[PW91] δ-WN (P-6m2), (11-20) surface, 7.2 Å film (remark: doubtful: it includes the strain energy of another functional's geometry): γ_surf = 1.74 J/m^2
[AM05] HfTaC2 (R-3m), neutral H interstitial, 28-atom cell: near-Fermi-level density of states (DOS, window half-width ≈ 0.4 eV) = 0.259 states/eV per atom
[HSE06] HfLi2O3 (C2/m, monoclinic), Nb_Hf, 16.7% Nb: theoretical width of the largest electronic gap close to E_F = 3.548 eV, theoretical HOMO-LUMO gap = 1.696 eV
[PBE] Al3As2GaPSb (Pm, monoclinic), Zn_Ga, 1 in 4 (remark: doubtful): energy of substitution = 0.44 eV
[HSE06@PBE] Zn2Cd4Se3Te3 (Cm): theoretical E_g = 1.06 eV
[optB88-vdW] BiHfSbSr (11-20) (R3m, rhombohedral), 6.4 Å film: theoretical E_g = 0.00 eV
[PET-OMat-S (machine-learned potential)] FeS4Ti2 (C2/m, monoclinic): cell volume per atom = 15.4 Å^3/atom
[WC] AlAs2BGa2N2 (Pm, monoclinic) (remark: doubtful: it includes the strain energy of another functional's geometry): E_mix (ref. GaAlNAs and GaBNAs, both P3m1) = 46.66 meV atom⁻¹
[PBE+D3(BJ)] TiSn2Se6 (P-3m1), In substituting for Sn, 1 in 8: energy of substitution = 0.35 eV
[SCAN] Lu2Pd2In (P4/mbm), (100) surface, 7.5 Å film: work function φ = 3.39 eV
[PBE] low cristobalite (O2Si): unit-cell parameter a = 5.092 angstrom, c-axis lattice parameter = 7.113 angstrom; vs experimental value: a = 4.97, c = 6.92 Å (α cristobalite)
[WC] FeLiP (1 0 0) (P4/nmm, tetragonal), 7.3 Å film (remark: doubtful): work function φ = 4.26 eV